Calculated properties

With LDA, we obtain for Ni₃Co in P6₃/mmc, #194 a calculated bandgap of 0.00 eV. With MACE-MPA-0 (machine-learned potential), we obtain for the (11-20) surface of TaNbCN in R3m (7.8 Å film) a specific surface energy of 2.24 J/m^2. With SevenNet-l3i5 (machine-learned potential), we obtain for a neutral native oxygen interstitial (Oᵢ) in ordered Mg₂Zr₀.₅Ti₀.₅O₄ in C2/m, #12 (vs. pure elements, 28 atoms/cell) an energy of formation of 1.66 eV. Calculations on a neutral Al-on-Hf antisite in C14 HfAl2 in P63/mmc (36-atom cell, Hf-rich) with LDA (remark: doubtful: it includes the strain energy of another functional's geometry) yield an energy of formation of 2.62 eV. Calculations on the (112̄0) facet of ordered In₀.₅Ga₀.₅P₀.₅As₀.₅ in R3m, #160 (film thickness 6.2 Å) with LDA yield a specific surface energy of 0.82 J/m^2. With PBE+D3(BJ), we obtain for WTaS₄ in P1, #1 a volume of 17.9 Å3/atom. Calculations on SrSnS3 in Pnma with HSE06 yield a calculated max. energy gap near E_F of 1.451 eV and a calculated energy separation between the highest filled and lowest empty states of 1.451 eV. With PBE, we obtain for phosphorus incorporated on the sulfur sublattice (P_S) in Hf₂S (dihafnium sulfide) in P6₃/mmc, #194 (1 out of 8) a substitution energy of 0.45 eV. Calculations on the (100) surface of GeSiN2O in P21 (19.2 Å film) with SevenNet-l3i5 (machine-learned potential) yield a specific surface energy of 1.66 J/m^2. With r2SCAN+D3(BJ)-ATM, we obtain for Sc₃In₂Ga₃BAl₃N₁₂ in P3, #143 a volume of 11.8 Å3/atom. With PBEsol, we obtain for the (1 1 0) facet of Al₄PtCoRu₂ in P4/mmm, #123 (film thickness 4.2 Å) a specific surface energy of 2.34 J/m^2. With PET-MAD-S 1.6 (machine-learned potential), we obtain for the (100) surface of Al5P3As2 in Imm2 (7.9 Å film) a specific surface energy of 0.91 J/m^2. With PBE, we obtain for the (1 0 0) facet of PdFeZrSi₂ in I4̄m2, #119 (film thickness 5.8 Å) (remark: doubtful) a vacuum work function of 4.41 eV. Calculations on a neutral fluorine vacancy (V_F) (3-fold site) in Y₃SiF₅ in P6̄2m, #189 (27 atoms/cell) with PBEsol yield a mean outward relaxation of the nearest neighbours around the defect of -0.019 angstrom and a greatest distance moved by any host atom of 0.042 angstrom. With PBEsol, we obtain for the (1 0 0) facet of WGeSi in Cmmm, #65 (film thickness 9.2 Å) (remark: doubtful) an electronic density of states near the Fermi level (within about 0.2 eV) of 0.527 states/eV per atom. With PBE, we obtain for WSnO₅ in Pm, #6 a volume of 13.9 Å3/atom.